Simulation summary

Task: estimate the BEEF-vdW result for a neutral vacant Fe site (Va$_{\mathrm{Fe}}$) (next to 8 Fe) in Fe$_{5}$GaAl$_{2}$ (space group #139) (32-atom simulation cell).
Answer: density of states within about 0.4 eV of the Fermi energy 0.888 states/eV per atom, spin polarisation in the vicinity of the Fermi level -35.01 %, total spin moment m$_{s}$ of the cell 26.19 μ_B and maximum local spin moment 2.380 μ_B

Q: What does HSE06 give for In substituting for Sc (5-fold site) in Sc5Te3 (space group P-31m) (1 in 30)?
A: The density of states within about 0.4 eV of the Fermi energy is 0.588 states/eV per atom.

Task: estimate the HSE06 result for a neutral vacant Au site (Va$_{\mathrm{Au}}$) (site 3 of 4) in CaAu$_{4}$Al$_{8}$Si (space group #99) (28-atom simulation cell).
Answer: density of states within about 0.4 eV of the Fermi energy 0.242 states/eV per atom

Task: estimate the PBEsol result for Ge substituting for Si (5-fold site) in ThOsSi3 (space group I4mm) (16.7% Ge).
Answer: density of states within about 0.4 eV of the Fermi energy 0.390 states/eV per atom

Q: What does r²SCAN+rVV10 give for a neutral vacant Ni site (Va$_{\mathrm{Ni}}$) in Fe$_{2}$CoNi (space group #8) (36-atom simulation cell) (remark: doubtful: the cells may differ in a second way, such as a distortion that only some of them made, so their differences needn't come from the stated change)?
A: The density of states within about 0.4 eV of the Fermi energy is 0.781 states/eV per atom, the spin polarisation in the vicinity of the Fermi level is -63.68 % and the total spin moment m$_{s}$ of the cell is 72.82 μ_B.

Task: estimate the r2SCAN result for an Os-for-Fe substitution (Os$_{\mathrm{Fe}}$) in B2 FeSi (with 6.25% osmium).
Answer: density of states within about 0.4 eV of the Fermi energy 0.392 states/eV per atom

Q: What does HSE12 give for Sb substituting for Sn in ScRuPtSn (space group I-4m2) (1 in 8)?
A: The density of states within about 0.4 eV of the Fermi energy is 0.206 states/eV per atom.

Task: estimate the HSEsol result for a neutral La vacancy in LaFe2 (space group Fd-3m) (24-atom cell).
Answer: density of states within about 0.4 eV of the Fermi energy 0.601 states/eV per atom, spin polarisation in the vicinity of the Fermi level -47.64 % and maximum local spin moment 2.895 μ_B

Task: estimate the LDA+U result for Fe$_{3}$O$_{4}$ (space group #38).
Answer: density of states within about 0.4 eV of the Fermi energy 0.234 states/eV per atom and maximum local spin moment 3.918 μ_B
In the lab, Fe3O4 (Fd-3m) shows an ordered moment of 3.7 μB (powder, for Fe, 298 K, B (octahedral) site, room temperature uncertain).

Q: What does r²SCAN+SOC give for LaIr$_{2}$Al$_{3}$ (space group #63)?
A: The density of states within about 0.4 eV of the Fermi energy is 0.445 states/eV per atom.

Task: estimate the r2SCAN result for an Y-for-K substitution (Y$_{\mathrm{K}}$) in K$_{2}$HfTaO$_{6}$ (space group #225) (1/8 substitution).
Answer: density of states within about 0.4 eV of the Fermi energy 0.361 states/eV per atom

Task: estimate the HSE06 result for a C-for-N substitution (C$_{\mathrm{N}}$) (next to 3 Ta and 3 Ti) in Ti$_{3}$TaAl$_{2}$N$_{2}$ (space group #156) (1/8 substitution).
Answer: density of states within about 0.4 eV of the Fermi energy 0.320 states/eV per atom

Q: What does HSE06 give for a neutral vacant B site (Va$_{\mathrm{B}}$) in Cr$_{2}$CoB$_{2}$ (space group #127) (40-atom simulation cell)?
A: The density of states within about 0.4 eV of the Fermi energy is 0.218 states/eV per atom, the spin polarisation in the vicinity of the Fermi level is 7.24 %, the total spin moment m$_{s}$ of the cell is 42.08 μ_B and the maximum local spin moment is 2.042 μ_B.

Task: estimate the rev-vdW-DF2 result for CaPt$_{3}$B (space group #187).
Answer: density of states within about 0.4 eV of the Fermi energy 0.223 states/eV per atom

Task: estimate the BEEF-vdW result for a neutral Ni-on-Ag antisite defect (Ni$_{\mathrm{Ag}}$) in Ni$_{3}$AgAl$_{4}$ (space group #123) (32-atom simulation cell).
Answer: density of states within about 0.4 eV of the Fermi energy 0.384 states/eV per atom

Task: estimate the LDA result for a Zn-for-Mn substitution (Zn$_{\mathrm{Mn}}$) (next to 8 Mn) in Mn$_{3}$Si (space group #225) (1/24 substitution).
Answer: density of states within about 0.4 eV of the Fermi energy 1.146 states/eV per atom, spin polarisation in the vicinity of the Fermi level 21.03 %, total spin moment m$_{s}$ of the cell 19.63 μ_B and maximum local spin moment 2.020 μ_B